Computed values

| formula | theory | remark | thermochemical threshold at 0 K [eV] |
|---|---|---|---|
| gas-phase ion-pair formation e⁻ + Zr(vinyl)(OMe)3 → Zr(OMe)3⁺ + C2H3⁻ + e⁻ | ωB97M-V//ωB97X-D3(BJ) | not checked against measurements | 8.62 |
| gas-phase dissociative ionization e⁻ + Ta(vinyl)F4 → TaF4 + C2H3⁺ + 2 e⁻ | r2SCAN-D4//ωB97X-D3(BJ) | not checked against measurements | 12.02 |
| gas-phase dissociative electron attachment e⁻ + Al(nPr)Cl2 → AlCl2⁻ + nPr | PBE0-D3(BJ)//ωB97X-D3(BJ) | not checked against measurements | 0.99 |
| gas-phase dissociative attachment (e + GaCl3(PH3) → Cl + GaCl2(PH3)⁻, anion made up of weakly associated fragments) | CCSD(T)//ωB97X-D3(BJ) | not checked against measurements | 1.62 |